Na3HfF8 [Cmcm], -1.5% biaxial strain in the (010) plane by DFT-PBE -> longest Hf–X distance (X = first-shell neighbor) 2.019 Å, strain along the (010) plane normal 0.459 %
Ge1 Hf1 Te4 [Cmc2₁], biaxial ε∥ = +0.75%, (010) plane by PBE+D3(BJ) -> longest Hf–X distance (X = first-shell neighbor) 3.015 Å, strain along the (010) plane normal -0.664 %